Simulation summary

| compound | case | functional | remark | result |
|---|---|---|---|---|
| wurtzite zinc oxide | In dopant on a Zn site next to an O vacancy, total spin moment of 1 μB in the +2 charge state and 0 μB in the +1 charge state | DD-r2SCAN | one charge is never the lowest (negative U); the pair isn't bound at some charges | (2+/+) level relative to the valence band maximum 1.05 eV; (2+/+) level's depth below the conduction band minimum 2.30 eV |
| outward N diffusion at the mixed Si/Ti-terminated (131) surface of C54-TiSi2 | with a < b < c, N at 1.4 atoms/nm², initial state the most stable site at most 2.15 Å beneath the surface, final state the most stable surface site | rev-vdW-DF2 | not checked against measurements | overall activation barrier E_a (not ZPE-corrected) 0.00 eV; zero-point energy correction to the barrier -0.02 eV; prefactor of the rate constant at 300 °C 6.3e+12 s⁻¹ |
| the reaction Cu(P(CH3)3)(acac)* → Cu(P(CH3)3)* + acac* on Al/Cu-terminated θ-CuAl2(101) | acac: acetylacetonate | harmonic transition-state theory on rev-vdW-DF2 | this method missed its lab check on barriers; no saddle, as the path falls straight to the products | log₁₀ of the forward rate constant k_f (s⁻¹) at 200 °C 11.8; log₁₀ of the forward rate constant k_f (s⁻¹) at 300 °C 11.8; log₁₀ of the forward rate constant k_f (s⁻¹) at 400 °C 11.8; log10 of the reverse reaction rate per site in s⁻¹ at unit coverages and 300 °C 2.0; log10 of the reaction probability per gas-surface collision at 300 °C 0.0 |
| reaction Ni(tmeda)Cl2* → Ni(tmeda)Cl* + Cl* on Ni/Si-terminated NiSi(111) precovered with 2.6 H per nm² | 1.54 nm² cell, tmeda: tetramethylethylenediamine | harmonic transition-state theory on RPBE//rev-vdW-DF2 | an adsorbed state may be short-lived; may be too fast, as any rise to the separated fragments isn't counted; may be bound too weakly, as this method favours another spin | log₁₀ of the forward rate constant k_f (s⁻¹) at 200 °C 10.8; log₁₀ of the forward rate constant k_f (s⁻¹) at 300 °C 11.1; log₁₀ of the forward rate constant k_f (s⁻¹) at 400 °C 11.3 |